Within r²SCAN+U+rVV10, hexagonal TiBr2 (P63mc) is found to have a VB1–VB2 splitting in the spin channel of the VBM of 0.00 eV. tetragonal LiCu2AsS4 (I-42m) was studied in HSE06 hybrid DFT, where its theoretical band gap equals 1.70 eV. tetragonal La3SbN (P4/mbm) was studied in r²SCAN+rVV10, where its R(450 nm) equals 32 %, its R(550 nm) equals 16 %, its R(633 nm) equals 43 % and its R(650 nm) equals 47 %. orthorhombic BaSi6N8 (Imm2) was studied in GW (G0W0@r²SCAN), where its theoretical minimum direct energy gap equals 5.63 eV, its Z factor at the valence band edge equals 0.79, its quasi-particle pole strength at the conduction band bottom equals 0.83, its theoretical band-gap energy (incl. SOC) equals 5.23 eV and its theoretical smallest same-k valence-to-conduction gap with SOC equals 5.63 eV. Within r2SCAN meta-GGA, triclinic Cu4Au3Al2 (P-1) is found to have a theoretical band gap of 0.00 eV. Within r2SCAN meta-GGA, tetragonal VCu4Zn5 (P4/mmm) is found to have an average QTAIM charge of V of 0.63 e, an average QTAIM charge of Cu of -0.16 e and an average QTAIM charge of Zn of 0.00 e. Within r²SCAN+rVV10, rhombohedral Na3MgIn3Br8 (R-3m) is found to have an enthalpy of formation of -1.31 eV/atom. Within r²SCAN+rVV10, tetragonal Cs4OBr2 (I4/mmm) is found to have a splitting of the top two valence bands of 0.00 eV.